Calculated properties

elementary step CH3N(CH2)CH2O* + * → CH3N(CH2)CH2* + O* on Cu(111) by harmonic transition-state theory on rev-vdW-DF2 (remark: this method missed its lab check on barriers; no saddle was found on the path) => log10 of the forward rate coefficient in s⁻¹ at 200 °C 8.0, log10 of the forward rate coefficient in s⁻¹ at 300 °C 9.0, log10 of the forward rate coefficient in s⁻¹ at 400 °C 9.8, log10(k_rev/s⁻¹) at 300 °C, per site at unit coverages 13.1
the reaction (CH3)2NNH2* → N(CH3)2* + NH2* on Ru(0001) by harmonic transition-state theory on rev-vdW-DF2 (remark: this method missed its lab check on barriers) => log10 of the forward rate coefficient in s⁻¹ at 200 °C 10.3, log10 of the forward rate coefficient in s⁻¹ at 300 °C 10.8, log10 of the forward rate coefficient in s⁻¹ at 400 °C 11.2, log10(k_rev/s⁻¹) at 300 °C, per site at unit coverages -3.1, log10 of the fraction of gas-phase collisions with the surface that lead to reaction at 300 °C 0.0
the reaction SiH3SiH2SiH2* → SiH2SiH2* + SiH3* on Si-terminated tetragonal WSi2(112) by harmonic transition-state theory on rev-vdW-DF2 (remark: this method missed its lab check on barriers) => log10 of the forward rate coefficient in s⁻¹ at 200 °C 5.2, log10 of the forward rate coefficient in s⁻¹ at 300 °C 6.5, log10 of the forward rate coefficient in s⁻¹ at 400 °C 7.4, log10(k_rev/s⁻¹) at 300 °C, per site at unit coverages -1.8
reaction acac* → CH3C(O)CHC(CH2)O* + H* on Si-terminated IrSi(011) (axes b < a < c), acac: acetylacetonate by harmonic transition-state theory on RPBE//rev-vdW-DF2 => log10 of the forward rate coefficient in s⁻¹ at 200 °C 12.9, log10 of the forward rate coefficient in s⁻¹ at 300 °C 13.1, log10 of the forward rate coefficient in s⁻¹ at 400 °C 13.1, log10(k_rev/s⁻¹) at 300 °C, per site at unit coverages 11.3
dissociation of adsorbed cyclo[CCH(O)CH2CH2CCHCH2CH] into cyclo[CCH(O)CH2CH2CCHCHCH]* and H* on Rh(211) by harmonic transition-state theory on rev-vdW-DF2 (remark: this method missed its lab check on barriers) => log10 of the forward rate coefficient in s⁻¹ at 200 °C 8.8, log10 of the forward rate coefficient in s⁻¹ at 300 °C 9.6, log10 of the forward rate coefficient in s⁻¹ at 400 °C 10.1, log10(k_rev/s⁻¹) at 300 °C, per site at unit coverages 2.5
reaction step from MoF5* and BH2* to MoF4* and BH2F* on the Mo(110) facet by harmonic transition-state theory on optB88-vdW//rev-vdW-DF2 (remark: the same calculation in rev-vdW-DF2 missed its lab check on barriers; the saddle is only one stage's, and another may be higher; DFT didn't follow the whole path) => log10 of the forward rate constant in s⁻¹ at 200 °C, per site at unit coverages 4.2, log10 of the forward rate constant in s⁻¹ at 300 °C, per site at unit coverages 5.7, log10 of the forward rate constant in s⁻¹ at 400 °C, per site at unit coverages 6.7, log10(k_rev/s⁻¹) at 300 °C, per site at unit coverages 3.3
reaction SiF3I* → SiF2I* + F* on Ru/Si-terminated CsCl-type RuSi(110) by harmonic transition-state theory on r²SCAN+rVV10//rev-vdW-DF2 (remark: the same calculation in rev-vdW-DF2 missed its lab check on barriers; only an estimate, as no saddle converged) => log10 of the forward rate coefficient in s⁻¹ at 200 °C 0.6, log10 of the forward rate coefficient in s⁻¹ at 300 °C 2.6, log10 of the forward rate coefficient in s⁻¹ at 400 °C 4.0, log10(k_rev/s⁻¹) at 300 °C, per site at unit coverages -3.4, log10 of the fraction of gas-phase collisions with the surface that lead to reaction at 300 °C -8.7
CH3C(ads) → CH3(ads) + C(ads) on θ-CuAl2(001) with Al termination by harmonic transition-state theory on r²SCAN+rVV10//rev-vdW-DF2 (remark: the same calculation in rev-vdW-DF2 missed its lab check on barriers) => log10 of the forward rate coefficient in s⁻¹ at 200 °C -7.8, log10 of the forward rate coefficient in s⁻¹ at 300 °C -4.0, log10 of the forward rate coefficient in s⁻¹ at 400 °C -1.4, log10(k_rev/s⁻¹) at 300 °C, per site at unit coverages 0.8
the reaction SiCl3CH3* → CH3* + SiCl3* on Si-terminated Mo3Si(110) by harmonic transition-state theory on r²SCAN+rVV10//rev-vdW-DF2 (remark: the same calculation in rev-vdW-DF2 missed its lab check on barriers; only an estimate, as no saddle converged; further bonds break past the saddle) => log10 of the forward rate coefficient in s⁻¹ at 200 °C -5.1, log10 of the forward rate coefficient in s⁻¹ at 300 °C -2.0, log10 of the forward rate coefficient in s⁻¹ at 400 °C 0.2, log10(k_rev/s⁻¹) at 300 °C, per site at unit coverages -7.2, log10 of the fraction of gas-phase collisions with the surface that lead to reaction at 300 °C -14.0
elementary step *BOC(CH3)(CHC(CH3)(O)) → *acac + *B over Ni(111), acac: acetylacetonate by harmonic transition-state theory on rev-vdW-DF2 (remark: this method missed its lab check on barriers) => log10 of the forward rate coefficient in s⁻¹ at 200 °C -5.4, log10 of the forward rate coefficient in s⁻¹ at 300 °C -2.1, log10 of the forward rate coefficient in s⁻¹ at 400 °C 0.2, log10(k_rev/s⁻¹) at 300 °C, per site at unit coverages 7.4
the reaction PH2* → PH* + H* on Si-terminated NiSi2(111) by harmonic transition-state theory on optB88-vdW//rev-vdW-DF2 (remark: the same calculation in rev-vdW-DF2 missed its lab check on barriers) => log10 of the forward rate coefficient in s⁻¹ at 200 °C 3.5, log10 of the forward rate coefficient in s⁻¹ at 300 °C 5.0, log10 of the forward rate coefficient in s⁻¹ at 400 °C 6.1, log10(k_rev/s⁻¹) at 300 °C, per site at unit coverages 4.5
surface step Ti(CH3)F3* + H* → TiF3* + CH4* on γ-TiAl(110) terminated by Al by harmonic transition-state theory on RPBE//rev-vdW-DF2 (remark: a much lower path may exist) => log10 of the forward rate constant in s⁻¹ at 200 °C, per site at unit coverages 1.2, log10 of the forward rate constant in s⁻¹ at 300 °C, per site at unit coverages 3.4, log10 of the forward rate constant in s⁻¹ at 400 °C, per site at unit coverages 4.9